DFT results

formula & space group & functional & remark & ΔE$_f$ [eV/atom] \\
\hline
Na2LiAs & P63/mmc & vdW-DF3-opt1 & - & -0.55 \\
Pd1 Pt1 & I4$_1$/amd & AM05 & - & -0.02 \\
Al1 Cu1 Ta1 & P$\bar{6}$2m & r2SCAN & - & -0.12 \\
CoPdZn2N & P4/mmm & RPA@PBEsol & doubtful: it includes the strain energy of another functional's geometry & 0.08 \\
Ca4 H1 I1 N2 & R$\bar{3}$m & MS-B86bl & - & -0.88 \\
Ca1 Cu2 Si1 & R$\bar{3}$m & r2SCAN & - & -0.33 \\
YSc2Ga2N5 & R-3m & PBEsol & - & -1.22 \\
Ti3Ge & Cmcm & PBEsol & - & -0.49 \\
Mo1 Ru3 Si2 & P4/mmm & PBEsol & - & -0.51 \\
zircon scandium orthovanadate & - & PBEsol & - & -2.98 \\
GaAl7P8 & P3m1 & PET-OMAD-S (machine-learned potential) & - & -0.54 \\
Ca2 Co3 Zn1 & R$\bar{3}$m & PBEsol & - & 0.04 \\